First-principles data

ScNi$_7$ [P$\bar{6}$m2], neutral nickel vacancy (V$_{Ni}$) (site 2 of 3), 24-atom supercell
functional: PBEsol
electronic DOS in a window of about ±0.4 eV centered on the Fermi energy: 1.344 states/eV per atom
near-E$_F$ spin polarization: -36.42 %
total magnetic moment per cell: 6.449 μ_B
highest spin magnetic moment among all atomic sites: 0.435 μ_B

D019 WCo$_3$
functional: LAK
electronic DOS in a window of about ±0.4 eV centered on the Fermi energy: 0.562 states/eV per atom
near-E$_F$ spin polarization: -4.42 %
highest spin magnetic moment among all atomic sites: 0.938 μ_B

Ca2LaAl9 [R-3m], Sr substituting for La, 1 in 4
functional: HSEsol
electronic DOS in a window of about ±0.4 eV centered on the Fermi energy: 0.364 states/eV per atom

ordered TiIn$_{0.5}$Al$_{0.5}$ [P4/mmm], molybdenum-for-titanium substitution (Mo$_{Ti}$), 1/16 substitution
functional: optPBE-vdW
electronic DOS in a window of about ±0.4 eV centered on the Fermi energy: 0.803 states/eV per atom

ordered Zr$_{0.5}$Ti$_{1.5}$CS [P3m1]
functional: AM05
electronic DOS in a window of about ±0.4 eV centered on the Fermi energy: 0.293 states/eV per atom

Ag2Al5 [I4/mmm], neutral N interstitial, 35-atom cell
functional: MS-B86bl
electronic DOS in a window of about ±0.4 eV centered on the Fermi energy: 0.340 states/eV per atom

Ta$_4$TiC$_5$ [R$\bar{3}$m]
functional: HSE06
electronic DOS in a window of about ±0.4 eV centered on the Fermi energy: 0.253 states/eV per atom

Pt$_2$Pd$_5$ [C2/m], neutral platinum vacancy (V$_{Pt}$), 28-atom supercell
functional: HSE06
electronic DOS in a window of about ±0.4 eV centered on the Fermi energy: 1.209 states/eV per atom

YNiP [P6$_3$/mmc]
functional: PBEsol
electronic DOS in a window of about ±0.4 eV centered on the Fermi energy: 0.474 states/eV per atom

TiCo [Pm$\bar{3}$m], gallium-for-cobalt substitution (Ga$_{Co}$), 1/16 substitution
functional: PBEsol
electronic DOS in a window of about ±0.4 eV centered on the Fermi energy: 1.123 states/eV per atom
near-E$_F$ spin polarization: 10.91 %
total magnetic moment per cell: 11.49 μ_B
highest spin magnetic moment among all atomic sites: 0.905 μ_B

SrAu$_4$In [F$\bar{4}$3m]
functional: SCAN
electronic DOS in a window of about ±0.4 eV centered on the Fermi energy: 0.465 states/eV per atom

MgPt$_6$Pd [Fm$\bar{3}$m], neutral palladium on the magnesium site (Pd$_{Mg}$), 32-atom supercell
functional: HSE06
electronic DOS in a window of about ±0.4 eV centered on the Fermi energy: 0.854 states/eV per atom

Ba$_2$TiFeO$_6$ [Fm$\bar{3}$m], vanadium-for-titanium substitution, 1/4 substitution
functional: HSE06
electronic DOS in a window of about ±0.4 eV centered on the Fermi energy: 0.135 states/eV per atom
near-E$_F$ spin polarization: 73.06 %
total magnetic moment per cell: 17 μ_B
highest spin magnetic moment among all atomic sites: 3.957 μ_B

Y$_3$Ir$_2$Pd [Cmmm], neutral palladium on the iridium site (Pd$_{Ir}$), 24-atom supercell
functional: HSE03
electronic DOS in a window of about ±0.4 eV centered on the Fermi energy: 0.404 states/eV per atom

Co$_2$Pt$_3$ [I4/mmm], manganese-for-cobalt substitution (Mn$_{Co}$), 1/10 substitution
functional: HISS
electronic DOS in a window of about ±0.4 eV centered on the Fermi energy: 0.273 states/eV per atom
near-E$_F$ spin polarization: -22.37 %
total magnetic moment per cell: 28.91 μ_B
highest spin magnetic moment among all atomic sites: 4.292 μ_B

Zn$_3$AlGa$_4$ [R$\bar{3}$m]
functional: HSE06
electronic DOS in a window of about ±0.4 eV centered on the Fermi energy: 0.287 states/eV per atom
maximum zone-centre vibrational frequency of the computational cell: 291.1 cm-1

HfZr$_2$TaN$_4$ [P3m1], neutral zirconium vacancy (V$_{Zr}$) (site 2 of 2), 32-atom supercell
functional: mBEEF
electronic DOS in a window of about ±0.4 eV centered on the Fermi energy: 0.324 states/eV per atom

Ba$_2$AuCu$_3$As$_4$ [C222]
functional: GAM
electronic DOS in a window of about ±0.4 eV centered on the Fermi energy: 0.366 states/eV per atom

LaYAuSi3 [Fmmm]
functional: mTASK
electronic DOS in a window of about ±0.4 eV centered on the Fermi energy: 0.278 states/eV per atom

La2RhIn8 [Cmmm], Hg substituting for In (site 1 of 3), 1 in 24
functional: HSE06
electronic DOS in a window of about ±0.4 eV centered on the Fermi energy: 0.336 states/eV per atom

MgV$_5$Ru$_6$ [Immm]
functional: r2SCAN+rVV10
electronic DOS in a window of about ±0.4 eV centered on the Fermi energy: 1.058 states/eV per atom

ScFe$_{12}$ [Immm], neutral iron vacancy (V$_{Fe}$) (site 2 of 3), 26-atom supercell
functional: r2SCAN
electronic DOS in a window of about ±0.4 eV centered on the Fermi energy: 0.666 states/eV per atom
near-E$_F$ spin polarization: -52.07 %
total magnetic moment per cell: 58.96 μ_B
highest spin magnetic moment among all atomic sites: 3.223 μ_B

ordered Ba$_2$SeI$_{0.5}$Br$_{0.5}$ [P2/m]
functional: rMS-RPBEl
electronic DOS in a window of about ±0.4 eV centered on the Fermi energy: 0.450 states/eV per atom

tetrataenite (NiFe), antimony-for-iron substitution (Sb$_{Fe}$), 1/16 substitution
functional: BEEF-vdW
electronic DOS in a window of about ±0.4 eV centered on the Fermi energy: 0.756 states/eV per atom
near-E$_F$ spin polarization: -50.07 %
total magnetic moment per cell: 48.86 μ_B
highest spin magnetic moment among all atomic sites: 2.711 μ_B